First-principles data

Calculations on CH2CHCHC* → CHCHCHC* + H* on Co(0001) with r2SCAN+rVV10//rev-vdW-DF2 (remark: the same calculation in rev-vdW-DF2 missed its lab check) yield an activation barrier from the adsorbed reactant of 0.44 eV. With r2SCAN+rVV10//rev-vdW-DF2, we obtain for the reaction SiH2Br2* → SiHBr2* + H* on Si-terminated ZrSi2(021) (axes c < a < b) (remark: the same calculation in rev-vdW-DF2 missed its lab check) an activation barrier from the adsorbed reactant of 0.15 eV and an energy of the transition state relative to the gas-phase reactant of -0.37 eV.